- the reaction MoO2Br2(g) + 3 H2(g) → Mo(s) + 2 HBr(g) + 2 H2O(g): r2SCAN+rVV10//rev-vdW-DF2 (remark: this method missed its lab check, putting depositions too far uphill) reaction energy from total electronic energies 0.46 eV, ΔG_rxn (200 °C, each gas at 1 bar) 0.65 eV, ΔG_rxn (300 °C, each gas at 1 bar) 0.61 eV, ΔG_rxn (400 °C, each gas at 1 bar) 0.59 eV
- reaction Co(acac)2(g) + 2 SiH3CH3(g) → CoSi2(s) + 2 C2H4(g) + 2 C2H2(g) + 4 CO(g) + 7 H2(g), acac: acetylacetonate: RPBE//rev-vdW-DF2 (remark: this method missed its lab check, putting depositions too far uphill) reaction energy from total electronic energies 9.84 eV, ΔG_rxn (200 °C, each gas at 1 bar) 0.47 eV, ΔG_rxn (300 °C, each gas at 1 bar) -1.18 eV, ΔG_rxn (400 °C, each gas at 1 bar) -2.84 eV
- reaction Rh(cod)Cp(g) + 1/4 CH3CH2OH(g) → Rh(s) + cod(g) + CpH(g) + 1/4 CH2CO(g), cod: 1,5-cyclooctadiene: r2SCAN+rVV10//rev-vdW-DF2 (remark: this method missed its lab check, putting depositions too far uphill) reaction energy from total electronic energies 0.97 eV, ΔG_rxn (200 °C, each gas at 1 bar) -0.02 eV, ΔG_rxn (300 °C, each gas at 1 bar) -0.21 eV, ΔG_rxn (400 °C, each gas at 1 bar) -0.40 eV
- reaction Ru(dmpd)2(g) + 14 HCOOH(g) → Ru(s) + 28 CO(g) + 25 H2(g), dmpd: 2,4-dimethylpentadienyl: rev-vdW-DF2 (remark: this method missed its lab check, putting depositions too far uphill) reaction energy from total electronic energies 35.46 eV, ΔG_rxn (200 °C, each gas at 1 bar) 3.93 eV, ΔG_rxn (300 °C, each gas at 1 bar) -1.31 eV, ΔG_rxn (400 °C, each gas at 1 bar) -6.59 eV